## OsLa2O5 in I4/m, no. 87
r2SCAN meta-GGA results
size of the Os NMR quadrupolar coupling CQ: 1579 MHz
highest zero-field quadrupole resonance frequency of the Os nuclei: 789 MHz

## AuBa4N in Cmcm, no. 63, 197Au Mössbauer resonance
r2SCAN meta-GGA results
Au Mössbauer ΔEQ: 1.12 mm/s
Vzz at the Au nucleus: 10.1 ×10²¹ V/m²
EFG asymmetry (Au): 0.53